rhombohedral RhKO<sub>2</sub> [R-3m, #166], N at the O position, N doping level: 25%
functional: PBEsol+DMFT
highest long-lived on-site d-electron moment in the paramagnetic (PM) phase: 0.152 μB
instantaneous d-shell moment (maximum over sites): 1.347 μB

orthorhombic palladium tetrafluoride [Cmce, #64], ultrathin sheet, 3-layer stack
functional: PBEsol+DMFT
highest long-lived on-site d-electron moment in the paramagnetic (PM) phase: 0.054 μB
instantaneous d-shell moment (maximum over sites): 1.031 μB

cubic Ga<sub>4</sub>Mn [Im-3m, #229], Al at the Mn position, 1 out of 8
functional: PBEsol+DMFT
highest long-lived on-site d-electron moment in the paramagnetic (PM) phase: 0.581 μB
instantaneous d-shell moment (maximum over sites): 2.022 μB

tetragonal Pt<sub>2</sub>RuSc<sub>3</sub> [P4/mmm, #123], (110) surface plane, 4.6 Å slab
functional: PBEsol+DMFT
highest long-lived on-site d-electron moment in the paramagnetic (PM) phase: 0.058 μB
instantaneous d-shell moment (maximum over sites): 1.457 μB
quasiparticle mass renormalisation: 1.032

monoclinic GaFe<sub>5</sub> [C2/m, #12], In at the Ga position, 1 out of 4
functional: PBEsol+DMFT
highest long-lived on-site d-electron moment in the paramagnetic (PM) phase: 2.260 μB
instantaneous d-shell moment (maximum over sites): 2.585 μB

rhombohedral Co<sub>2</sub>Fe [R3m, #160]
functional: PBEsol+DMFT
highest long-lived on-site d-electron moment in the paramagnetic (PM) phase: 2.410 μB
instantaneous d-shell moment (maximum over sites): 2.712 μB

hexagonal Co<sub>6</sub>CaSb<sub>4</sub> [P-6m2, #187]
functional: PBEsol+DMFT
highest long-lived on-site d-electron moment in the paramagnetic (PM) phase: 0.381 μB
instantaneous d-shell moment (maximum over sites): 1.446 μB

C15 Co<sub>2</sub>Ta [Fd-3m, #227], Ti at the Co position, 1 out of 16
functional: PBEsol+DMFT
highest long-lived on-site d-electron moment in the paramagnetic (PM) phase: 0.285 μB
instantaneous d-shell moment (maximum over sites): 1.607 μB

Al4CO4 [Cmc21], Nb substituting for Al (site 3 of 3), 4.17% Nb
functional: PBEsol+DMFT
highest long-lived on-site d-electron moment in the paramagnetic (PM) phase: 1.769 μB
instantaneous d-shell moment (maximum over sites): 2.134 μB

trigonal WMnBaO<sub>6</sub> [P312, #149], neutral O vacancy defect, 27-atom host supercell
functional: PBEsol+DMFT
highest long-lived on-site d-electron moment in the paramagnetic (PM) phase: 3.853 μB
instantaneous d-shell moment (maximum over sites): 3.945 μB

monoclinic FeMgLiO<sub>3</sub> [C2, #5], neutral Li vacancy defect, 36-atom host supercell
functional: PBEsol+DMFT
highest long-lived on-site d-electron moment in the paramagnetic (PM) phase: 4.654 μB
instantaneous d-shell moment (maximum over sites): 4.689 μB

tetragonal InPd<sub>6</sub>Mn [P4/mmm, #123], Tl at the In position, 1 out of 4
functional: PBEsol+DMFT
highest long-lived on-site d-electron moment in the paramagnetic (PM) phase: 4.100 μB
instantaneous d-shell moment (maximum over sites): 4.182 μB

NiC2N2S2 [C2/m], neutral N-on-S antisite, 42-atom cell
functional: PBEsol+DMFT
highest long-lived on-site d-electron moment in the paramagnetic (PM) phase: 1.746 μB
instantaneous d-shell moment (maximum over sites): 1.833 μB

trigonal RuAgCsBr<sub>6</sub> [P312, #149]
functional: PBEsol+DMFT
highest long-lived on-site d-electron moment in the paramagnetic (PM) phase: 1.718 μB
instantaneous d-shell moment (maximum over sites): 2.121 μB

cubic PdSbF<sub>6</sub> [Fm-3m, #225]
functional: PBEsol+DMFT
highest long-lived on-site d-electron moment in the paramagnetic (PM) phase: 1.696 μB
instantaneous d-shell moment (maximum over sites): 1.829 μB

Ir2Co [C2/m], (001) surface, 12.0 Å film
functional: PBEsol+DMFT
highest long-lived on-site d-electron moment in the paramagnetic (PM) phase: 1.029 μB
instantaneous d-shell moment (maximum over sites): 1.734 μB
quasiparticle mass renormalisation: 1.818

tetragonal HfMnAs<sub>2</sub>O<sub>8</sub> [I-4m2, #119]
functional: PBEsol+DMFT
remark: not the ground state
highest long-lived on-site d-electron moment in the paramagnetic (PM) phase: 4.862 μB
instantaneous d-shell moment (maximum over sites): 4.876 μB

FeNiSe4 [C2/m], Mn substituting for Ni, 1 in 6
functional: PBEsol+DMFT
highest long-lived on-site d-electron moment in the paramagnetic (PM) phase: 3.097 μB
instantaneous d-shell moment (maximum over sites): 3.345 μB

FeCo2Pt3Ni2 [P4mm]
functional: PBEsol+DMFT
highest long-lived on-site d-electron moment in the paramagnetic (PM) phase: 2.437 μB
instantaneous d-shell moment (maximum over sites): 2.699 μB

rhombohedral AlCoTi<sub>2</sub> [R3m, #160]
functional: PBEsol+DMFT
highest long-lived on-site d-electron moment in the paramagnetic (PM) phase: 0.281 μB
instantaneous d-shell moment (maximum over sites): 1.665 μB
quasiparticle mass renormalisation: 1.321

LaMnRuP2 [I-4m2]
functional: PBEsol+DMFT
highest long-lived on-site d-electron moment in the paramagnetic (PM) phase: 0.529 μB
instantaneous d-shell moment (maximum over sites): 1.999 μB

trigonal Sn<sub>4</sub>VS<sub>3</sub>Se<sub>7</sub> [P3m1, #156], In at the Sn position (site 2 of 4), 1 out of 12
functional: PBEsol+DMFT
highest long-lived on-site d-electron moment in the paramagnetic (PM) phase: 1.830 μB
instantaneous d-shell moment (maximum over sites): 2.328 μB

trigonal VBaAsO<sub>6</sub> [P312, #149], (11-20) surface plane, 5.0 Å slab
functional: PBEsol+DMFT
highest long-lived on-site d-electron moment in the paramagnetic (PM) phase: 0.000 μB
instantaneous d-shell moment (maximum over sites): 1.482 μB

Zr2MoSi6 [C222], (001) surface, 6.7 Å film
functional: PBEsol+DMFT
highest long-lived on-site d-electron moment in the paramagnetic (PM) phase: 0.007 μB
instantaneous d-shell moment (maximum over sites): 1.730 μB
quasiparticle mass renormalisation: 1.017